[r2SCAN meta-GGA] Ge at the bcc Mo Σ5 (310)[001] symmetric tilt GB, area per solute atom of 0.78 nm² (remark: not checked against measurements): E_seg^FS (substitutional site in bulk Mo → most stable site on either fracture surface, negative = bound) = -2.22 eV
[r2SCAN meta-GGA] ruthenium at the coincidence-lattice interface of molybdenum (110) with the titanium-terminated (111) face of TiN, one impurity atom per 0.98 nm², near-coincidence match of 14:13 surface cells, in-plane rotation 0.8°, misfit accommodated by straining TiN 0.2% and -2.7% (remark: not checked against measurements; an idealized interface, with no sites tried inside the TiN): surface segregation energy, substitutional solute in bulk Mo to the Mo fracture surface, negative if bound = -0.63 eV